| compound | space group | functional | result |
|---|---|---|---|
| NbOBr2 | No. 5 | r2SCAN+rVV10 | magnetic moment per atom 0.0 Bohr magnetons per atom |
| Ta8Ir | R-3 | r²SCAN | bulk modulus B0 223 GPa |
| ReW2V5 | No. 123 | r²SCAN | ΔHf -0.2 eV/atom |
| TiHfCoO5 | No. 36 | GGA-PBE | atomic volume 13 Å3/atom |
| PtMg2O4 | No. 74 | r2SCAN+rVV10 | D_calc 6.65 g/cm³; E_coh 5.06 eV/atom |
| TiCoI5 | No. 67 | r2SCAN+U+rVV10 | atomic volume 38 Å3/atom |
| Li3SbS4 | P-421c | r²SCAN | magnetic moment per atom 0.0 Bohr magnetons per atom |
| YbLiSb | No. 216 | r²SCAN | ΔHf -0.9 eV/atom |
| Re2SiO6 | No. 162 | r2SCAN+U | D_calc 9.96 g/cm³; signed distance to the hull of all other phases (positive above) 80 meV/atom |
| CrCs2I4 | No. 123 | r2SCAN+rVV10 fit to orders, Monte Carlo | Néel temperature from energy mapping 13 K |
| TiCu3CsS4 | No. 215 | r2SCAN+rVV10 | D_calc 3.88 g/cm³; signed distance to the hull of all other phases (positive above) 232 meV/atom; E_coh 4.14 eV/atom |
| CrCu3F12 | No. 15 | r2SCAN+U | magnetic moment per atom 0.0 Bohr magnetons per atom |